Compound	Symmetry	Case	Method	Remark	Result
CuMoO₄-III	-	-4.5% (010) biaxial strain, out-of-plane dimension fixed	DFT-r2SCAN	not the ground state	mean nearest-neighbour distance 1.805 Å; minimum first-shell distance around Mo 1.746 Å
MnCo₄Cd₂In	Pmmm	lattice fixed to that of MnCo₄Al₂In	DFT-PBEsol	-	mean nearest-neighbour distance 2.436 Å; ⟨d⟩ from the Cd site to its 14 NNs 2.672 Å
DyTi₂Co₂	I4/mmm	+1.5% strain along the [100] axis, no transverse cell relaxation	DFT-PBEsol	-	mean nearest-neighbour distance 2.499 Å; minimum first-shell distance around Co 2.258 Å; longest Co bond length in the first coordination shell 2.438 Å
MoN	P6₃/mmc	+1% strain along the [0001] axis, no transverse cell relaxation	DFT-r2SCAN	-	mean nearest-neighbour distance 2.164 Å; minimum first-shell distance around Mo 2.143 Å; longest Mo bond length in the first coordination shell 2.225 Å
ReGe	P213	on the lattice of ReSi	DFT-r2SCAN	-	mean nearest-neighbour distance 2.412 Å; ⟨d⟩ from the Ge site to its 13 NNs 2.739 Å
MoIrNiZn	I-4m2	lattice fixed to that of TaIrNiZn	DFT-r2SCAN	-	mean nearest-neighbour distance 2.669 Å; ⟨d⟩ from the Mo site to its 12 NNs 2.699 Å
MgScIrPb	F-43m	on the lattice of MgScIrSn	DFT-r2SCAN	-	mean nearest-neighbour distance 2.843 Å; ⟨d⟩ from the Pb site to its 8 NNs 2.843 Å
Y₂RuZn₂	I4/mmm	lattice fixed to that of Sc₂RuZn₂	DFT-r2SCAN	-	mean nearest-neighbour distance 2.690 Å; ⟨d⟩ from the Y site to its 14 NNs 3.012 Å